Simulation summary

Task: estimate the RPA+ on HSE06's orbitals result for Na migration by the interstitial mechanism in SiGe (ordered zinc-blende, charge +1).
Answer: ΔEm for three-dimensional migration 1.10 eV

Q: What does r2SCAN give for the (210) face of orthorhombic ZrPtSi (Pnma) (terminated by Si over Zr)?
A: The electron work function is 4.32 eV.

Task: estimate the r2SCAN+rVV10 with HSE06 band edges result for S vacancy in Cu2HgSiTe3S (Cm) (in the growth that favours it most).
Answer: defect formation energy E^f for a mid-gap Fermi level 1.05 eV

Q: What does r2SCAN with HSE06 band edges give for La vacancy in La3BO3N2 (Pnma) (site 4c at 0.13 0.25 0.73)?
A: The transition level (+3/-2) above Ev is 0.93 eV, the transition level (+3/-2) below Ec is 1.22 eV, the triple acceptor level (-2/-3) above Ev is 1.09 eV and the triple acceptor level (-2/-3) below Ec is 1.06 eV.

Task: estimate the r2SCAN result for interstitial O next to interstitial O in alpha-quartz SiO2 (P3221).
Answer: association energy for (O_{i}–O_{i})[+1] from O_{i}[0] + O_{i}[+1] (energy released on pairing) 2.14 eV, association energy for (O_{i}–O_{i})[0] from O_{i}[0] + O_{i}[0] (energy released on pairing) 2.07 eV, association energy for (O_{i}–O_{i})[-1] from O_{i}[-1] + O_{i}[0] (energy released on pairing) 1.78 eV and association energy for (O_{i}–O_{i})[-2] from O_{i}[-1] + O_{i}[-1] (energy released on pairing) 0.55 eV

Q: What does r2SCAN with HSE06 band edges give for a vacant copper site in tetragonal Cu4SiP8 (I41/a) (in the growth environment that most promotes this defect) (remark: further charges may be stable)?
A: The E_f(q = -1, EF = E_VBM) is 1.50 eV.

Task: estimate the r2SCAN result for the (110) face of tetragonal Mg2B24C (P-4n2) (terminated by half a layer of B over Mg, from the bulk band edges).
Answer: electron affinity 1.78 eV

Q: What does r2SCAN+U give for the (001) face of monoclinic BaFe4InO7 (P21) (terminated by Fe over O)?
A: The outward relaxation of surface Fe atoms relative to the slab center is -0.10 Å.

Task: estimate the r2SCAN with HSE06 band edges result for La on Ca's site in CaCuSF (P4/nmm) (in the growth that favours it most) (remark: further charges may be stable).
Answer: defect formation energy E^f for a mid-gap Fermi level 1.03 eV

Q: What does r2SCAN give for the (100) face of cubic W3Al (Pm-3n) (terminated by W over W2Al)?
A: The electron work function is 4.21 eV.

Task: estimate the r2SCAN result for the (100) face of tetragonal Sr5Cu2O8 (I4/mmm) (terminated by Sr2O2 over Sr2O2, from the bulk band edges).
Answer: electron affinity 2.74 eV

Q: What does r2SCAN with HSE06 band edges give for a substitutional chromium impurity at the copper site in tetragonal Cu3Ga3SiSe8 (P-4) (Wyckoff position 1a at (0, 0, 0), chemical potentials most favourable to the defect)?
A: The E_f(q = +2, EF = E_VBM) is 0.69 eV, the E_f(q = +1, EF = E_VBM) is 0.34 eV and the E_f(q = 0, EF = E_VBM) is 1.27 eV.

Q: What does r2SCAN with HSE06 band edges give for Ge on Hg's site in Ag2HgGeS4 (Pc) (remark: further charges may be stable)?
A: The photoluminescence linewidth at 300 K for recombination of a valence-band hole with the defect in charge state 0 is 0.34 eV.

Task: estimate the r2SCAN with HSE06 band edges result for Al on Ti's site in MgAl2TiO6 (R3).
Answer: number of unpaired electrons per defect of charge +2 1, number of unpaired electrons per defect of charge +1 0.00, number of unpaired electrons per defect of charge 0 1 and number of unpaired electrons per defect of charge -1 0.00

Task: estimate the r2SCAN result for the (001) face of orthorhombic SrGe2B2O8 (Pnma) (terminated by SrO3 over 2 B).
Answer: γ_surf 0.80 J/m2

Q: What does r2SCAN+rVV10 with HSE06 band edges give for rhombohedral magnesium thioaluminate (MgAl2S4) (R-3m)?
A: The p-type doping limit above the VBM is 1.12 eV and the n-type doping limit below the CBM is 0.66 eV.